Simulation summary

We ran HSE06+D3(BJ) on an ultrathin sheet of ordered Hf0.5Zr0.5VSe4 [No. 12] (1 layer) (remark: doubtful: this k-mesh is coarse for a metal) and found that its work function φ is 6.06 eV.
We ran PBEsol on MoIr2 [No. 62] and found that its electronic density of states near the Fermi level (within about 0.4 eV) is 0.532 states/eV per atom.